{"compound": "Rb₄HgP₂", "space_group": "R-3m, no. 166", "method": "MACE-MPA-0 (machine-learned potential)", "remark": "without LO-TO splitting", "maximum zone-center phonon frequency (no LO-TO splitting) [cm⁻¹]": 307}
{"compound": "HfTaSi₂", "space_group": "P4/mmm, no. 123", "method": "PET-OMat-S (machine-learned potential)", "remark": "without LO-TO splitting", "maximum zone-center phonon frequency (no LO-TO splitting) [cm⁻¹]": 317}